DFT results

Formula & Space group & Case & Functional & Result \\
\hline
bcc indium metal & - & - & rSCAN & density of states within about 0.4 eV of the Fermi energy 0.483 states/eV per atom \\
(10-10) Zn2Al7 surface & P-31m, trigonal & 8.5 Å thick layer & r2SCAN & density of states within about 0.2 eV of the Fermi energy 0.295 states/eV per atom \\
(1 1 0) TaIrSi surface & Pnma, orthorhombic & 8.1 Å thick layer & PBEsol & density of states within about 0.2 eV of the Fermi energy 0.663 states/eV per atom \\
MgMoN2 & P63/mmc & - & r2SCAN+D3(BJ) & E_f -1.13 eV per atom \\